Computed values

HSE06+BSE run on Sn6H12N3OP in R3m finished: binding energy E_bind of the lowest momentum-direct exciton = 1.054 eV, E_X (lowest bright state) = 2.656 eV
HSE06+BSE run on NO2 in P-1, at 3 GPa finished: binding energy E_bind of the lowest momentum-direct exciton = 3.298 eV
HSE06+BSE run on Kr in Fm-3m, (111) biaxial strain, ε = +2% finished: binding energy E_bind of the lowest momentum-direct exciton = 2.062 eV, E_X (lowest bright state) = 6.555 eV, BSE refractive index at 589 nm = 1.469; vs expt.: unstrained Kr (solid, Fm-3m): exciton binding energy 1.5 eV (Frenkel exciton ground state), refractive index 1.346 (at 546.1 nm, solid at the triple point)
HSE06+BSE run on CsGeBiI6 in P312 finished: binding energy E_bind of the lowest momentum-direct exciton = 0.784 eV, E_X (lowest bright state) = 2.519 eV
HSE06+BSE run on NbLaSr2O6 in C2/m (remark: doubtful) finished: binding energy E_bind of the lowest momentum-direct exciton = 1.009 eV, E_X (lowest bright state) = 4.187 eV, BSE refractive index at 589 nm = 2.123
HSE06+BSE run on CF5NS2 in P-1, at 3 GPa finished: binding energy E_bind of the lowest momentum-direct exciton = 3.059 eV
HSE06+BSE run on SO3 in P-421c, at p = 2 GPa finished: binding energy E_bind of the lowest momentum-direct exciton = 2.253 eV, E_X (lowest bright state) = 5.780 eV, BSE refractive index at 589 nm = 1.703
G0W0+BSE run on TeF6 in Im-3m, at p = 6 GPa finished: binding energy E_bind of the lowest momentum-direct exciton = 3.531 eV, E_X (lowest bright state) = 7.495 eV, BSE refractive index at 589 nm = 1.415